Within GGA-PBEsol, S substituting for Ni at the Σ9 (221)[1-10] symmetric tilt grain boundary in CsCl-type NiAl (1.35 solute atoms per nm²) (remark: not checked against measurements; a lower structure may exist) is found to have a lowest segregation energy relative to the same kind of site in bulk NiAl (negative if bound) of -1.06 eV.